formula	symmetry	functional	result
Pd2Au	Immm, no. 71	HSE06 hybrid DFT	near-Fermi-level density of states (DOS, window half-width ≈ 0.2 eV) 0.904 states/eV per atom; ⟨v_F⟩ 3.722 10⁵ m/s
Cd4Zn2Se2Te3S	P1, no. 1	PET-MAD-S 1.6 (machine-learned potential)	v_t (polycrystal) 1.759 km s⁻¹; Θ_D (elastic) 191.5 K